Simulation summary

| Crystal | Space group | measured | Functional | Result |
|---|---|---|---|---|
| orthorhombic PbTi2O5 | Pmmn | - | r2SCAN shifted to the HSE06 gap | refractive index at 589 nm for light polarized along a 2.18; real part of the refractive index for E ∥ b at 589 nm 2.18; index of refraction for c-polarized light (589 nm) 2.32 |
| tetragonal Cu2CoBr4 | I-42m | - | r2SCAN+U+rVV10 shifted to the HSE06 gap | ordinary-ray index of refraction at a wavelength of 589 nm 2.16; index of refraction for c-polarized light (589 nm) 2.24 |
| orthorhombic Sr3MgBr8 | C222 | - | r2SCAN+rVV10 shifted to the HSE06 gap | refractive index at 589 nm for light polarized along a 1.72; real part of the refractive index for E ∥ b at 589 nm 1.73; index of refraction for c-polarized light (589 nm) 1.74 |
| trigonal RbNaBiF6 | P-31c | - | r2SCAN shifted to the HSE06 gap | ordinary-ray index of refraction at a wavelength of 589 nm 1.51; index of refraction for c-polarized light (589 nm) 1.49 |
| tetragonal CrF3 | P4/mbm | CrF3 (R-3c): refractive index 1.568 (at 589 nm, in the basal plane), refractive index 1.582 (at 589 nm, along c) | r2SCAN+U shifted to the HSE06 gap | ordinary-ray index of refraction at a wavelength of 589 nm 1.55; index of refraction for c-polarized light (589 nm) 1.54 |
| orthorhombic Rb2Zn3Se4 | Ibam | - | r2SCAN+rVV10 shifted to the HSE06 gap | refractive index at 589 nm for light polarized along a 2.37; real part of the refractive index for E ∥ b at 589 nm 2.37; index of refraction for c-polarized light (589 nm) 2.31 |
| monoclinic Gd2O3 | C2/m | refractive index 2.04 (B-type, at 589 nm, only one index listed) | r2SCAN shifted to the HSE06 gap | refractive index n at 11° from [100] (λ = 589 nm) 2.03; n(589 nm) at 21° from c 2.06; real part of the refractive index for E ∥ b at 589 nm 2.07 |
| tetragonal AgCd2InS4 | I-42m | - | r2SCAN+rVV10 shifted to the HSE06 gap | ordinary-ray index of refraction at a wavelength of 589 nm 2.65; index of refraction for c-polarized light (589 nm) 2.57 |
| triclinic VOF2 | P1 | - | r2SCAN+U shifted to the HSE06 gap | refractive index for 589 nm light polarised at an angle of 57° to the b-axis 1.89; n(589 nm) at 43° from c 1.99; n(589 nm) at 47° from c 2.49 |
| triclinic C18H22N4O6 | P-1 | - | r2SCAN+rVV10 shifted to the HSE06 gap | refractive index for 589 nm light polarised at an angle of 52° to the b-axis 1.50; refractive index n at 30° from [100] (λ = 589 nm) 1.80; n(589 nm) at 37° from c 1.85 |
| orthorhombic AlSCl | Pca2_1 | - | r2SCAN+rVV10 shifted to the HSE06 gap | refractive index at 589 nm for light polarized along a 1.95; real part of the refractive index for E ∥ b at 589 nm 1.92; index of refraction for c-polarized light (589 nm) 1.98 |
| trigonal LiAgPuCl6 | P-31c | - | r2SCAN+rVV10 shifted to the HSE06 gap | ordinary-ray index of refraction at a wavelength of 589 nm 2.26; index of refraction for c-polarized light (589 nm) 2.31 |
| SrCdBiF | P4/nmm | - | r2SCAN shifted to the HSE06 gap+SOC | ordinary-ray index of refraction at a wavelength of 589 nm 4.14; index of refraction for c-polarized light (589 nm) 3.61 |
| SrSnSe2 | Cm | - | r2SCAN+rVV10 shifted to the HSE06 gap | real part of the refractive index for E ∥ b at 589 nm 3.88; n(589 nm) at 20° from c 3.84; refractive index n at 19° from [100] (λ = 589 nm) 3.98 |
| trigonal LaAlV2O8 | P-3m1 | - | r2SCAN shifted to the HSE06 gap | ordinary-ray index of refraction at a wavelength of 589 nm 2.02; index of refraction for c-polarized light (589 nm) 2.04 |
| Sr6Bi2PN | P21/c | - | r2SCAN+rVV10 shifted to the HSE06 gap | real part of the refractive index for E ∥ b at 589 nm 3.63; refractive index n at 14° from [100] (λ = 589 nm) 3.64; n(589 nm) at 21° from c 3.72 |
| orthorhombic Fe3O4 | Imma | Fe3O4 (inverse spinel, Fd-3m): refractive index 2.42; Fe3O4 (magnetite, Fd-3m): refractive index 2.42 (visible) | r2SCAN+U shifted to the HSE06 gap | refractive index at 589 nm for light polarized along a 2.28; real part of the refractive index for E ∥ b at 589 nm 2.46; index of refraction for c-polarized light (589 nm) 2.28 |
| monoclinic Y2Si4CN6 | P2_1/c | - | r2SCAN shifted to the HSE06 gap | real part of the refractive index for E ∥ b at 589 nm 2.26; refractive index n for 589 nm light polarised almost normal to the a–b plane 2.28; refractive index n at 7° from [100] (λ = 589 nm) 2.28 |
| orthorhombic Na(H2)(SH) | Pmc2_1 | - | r2SCAN+rVV10 shifted to the HSE06 gap | refractive index at 589 nm for light polarized along a 1.53; real part of the refractive index for E ∥ b at 589 nm 1.59; index of refraction for c-polarized light (589 nm) 1.56 |
| Tl2PbPaBr8 | P2/m | - | r2SCAN+rVV10 shifted to the HSE06 gap | refractive index n at 36° from [100] (λ = 589 nm) 1.86; real part of the refractive index for E ∥ b at 589 nm 1.94; n(589 nm) at 36° from c 2.02 |
| Sr3Fe2TeO9 | P-3m1 | - | r2SCAN+U shifted to the HSE06 gap | ordinary-ray index of refraction at a wavelength of 589 nm 2.11; index of refraction for c-polarized light (589 nm) 2.09 |
| monoclinic CuInF6 | C2/m | - | r2SCAN+rVV10 shifted to the HSE06 gap | real part of the refractive index for E ∥ b at 589 nm 1.65; refractive index n at 38° from [100] (λ = 589 nm) 1.72; n(589 nm) at 51° from c 1.77 |
| orthorhombic Mg3FeSi2O8 | Pmc2_1 | - | r2SCAN+U shifted to the HSE06 gap | refractive index at 589 nm for light polarized along a 1.70; real part of the refractive index for E ∥ b at 589 nm 1.72; index of refraction for c-polarized light (589 nm) 1.70 |
| Na4PuO5 | I4/m | - | r2SCAN shifted to the HSE06 gap | ordinary-ray index of refraction at a wavelength of 589 nm 1.97; index of refraction for c-polarized light (589 nm) 1.87 |
| trigonal TlCdNpCl6 | P-31c | - | r2SCAN+rVV10 shifted to the HSE06 gap | ordinary-ray index of refraction at a wavelength of 589 nm 1.84; index of refraction for c-polarized light (589 nm) 1.80 |
| monoclinic Cs2Er2HfTe6 | C2/m | - | r2SCAN+rVV10 shifted to the HSE06 gap | refractive index along c* at a wavelength of 589 nm 2.69; refractive index at 589 nm for light polarized along a 3.44; real part of the refractive index for E ∥ b at 589 nm 3.50 |
| Rb6Cu2O5 | Cm | - | r2SCAN shifted to the HSE06 gap | n(589 nm) at 40° from c 1.71; real part of the refractive index for E ∥ b at 589 nm 1.86; refractive index n at 44° from [100] (λ = 589 nm) 2.39 |
| orthorhombic Ce2US6 | Immm | - | r2SCAN shifted to the HSE06 gap | refractive index at 589 nm for light polarized along a 3.08; real part of the refractive index for E ∥ b at 589 nm 2.64; index of refraction for c-polarized light (589 nm) 2.75 |
| monoclinic NdYBr5 | P2_1/m | - | r2SCAN+rVV10 shifted to the HSE06 gap | refractive index n at 20° from [100] (λ = 589 nm) 1.87; real part of the refractive index for E ∥ b at 589 nm 2.14; n(589 nm) at 20° from c 2.30 |
| CsPuCl4 | P21/c | - | r2SCAN+rVV10 shifted to the HSE06 gap | refractive index along c* at a wavelength of 589 nm 1.68; real part of the refractive index for E ∥ b at 589 nm 1.71; refractive index at 589 nm for light polarized along a 1.72 |
| trigonal CsHo(SeO4)2 | P-3 | - | r2SCAN shifted to the HSE06 gap | ordinary-ray index of refraction at a wavelength of 589 nm 1.62; index of refraction for c-polarized light (589 nm) 1.64 |
| orthorhombic Rb2TcF7 | Pmmn | - | r2SCAN shifted to the HSE06 gap | refractive index at 589 nm for light polarized along a 1.52; real part of the refractive index for E ∥ b at 589 nm 1.55; index of refraction for c-polarized light (589 nm) 1.55 |